{"compound": "amorphous HfO2 with 6.7 OH per nm²", "system": "H2O adsorbed on a full inhibitor layer of 3-hexyne (bound by hexyne + H* → C6H11*; 2.5 per nm²), 1.19 nm² cell, gas at 10 Pa", "method": "transition-state theory on HSE06-D3(BJ)//r2SCAN+rVV10", "remark": "r2SCAN+rVV10 missed its lab check on layers' densities and losses; one patch of a glass that a learned potential made", "log10 of the fractional coverage of physisorbed or chemisorbed intact molecules in equilibrium with the gas at 250 °C, not counting reactions": -4.3}
{"compound": "bare Cu(100)", "system": "ordered monolayer of the phosphonic acid C18H39O3P (R-PO(OH)2 → RPO3H* + ½ H2, R = octadecyl), 3.94 molecules per nm², 1 per cell", "method": "rev-vdW-DF2", "remark": "not checked against measurements", "reaction energy per molecule relative to the uncoated surface and gas-phase molecules (negative = favorable) [eV]": -3.06, "reaction energy per unit area relative to the uncoated surface and gas-phase molecules (negative = favorable) [eV/nm²]": -12.1, "work function of the surface without the monolayer [eV]": 4.86}
{"compound": "Ni(acac)2 adsorbed on Ni/Si-terminated NiSi(111) precovered with 1.3 acac per nm²", "system": "1.54 nm² cell, acac: acetylacetonate", "method": "rev-vdW-DF2", "remark": "this method missed its lab check on clean surfaces", "ΔE_ads (negative for stable adsorption) [eV]": -1.76}
{"compound": "RuAl thermal ALD with alternating RuO4 and Al(CH3)3 pulses, RuO4 first, on Al-terminated RuAl(100)", "system": "doses: 10 Pa for 2 s then 100 Pa for 10 s, with 5 s purges", "method": "a mean-field microkinetic model on r2SCAN+rVV10//rev-vdW-DF2 (worse than guessing on published processes)", "remark": "this model missed its lab check; saturation is unsure, as dense layers rebuild the surface; no growth of RuAl, with solid Al2O3 favoured; that may be false, as this functional puts deposition too far uphill; not yet steady", "net growth per cycle of aluminum at a deposition temperature of 100 °C [atoms/nm²]": 0.00, "net growth per cycle of ruthenium at a deposition temperature of 100 °C [atoms/nm²]": 0.00}